Computed values

wurtzite AlN containing 8.33 at.% lutetium relative to total cations, (0001) film at +2% biaxial strain, one quasi-random Al44Lu4N48 cell, single domain | r²SCAN+rVV10 | clamped-ion piezoelectric constant e33 -0.34 C/m2 | e33 − e33^(0), with e33^(0) the clamped-ion term 2.49 C/m2 | C33 (clamped-ion) 408 GPa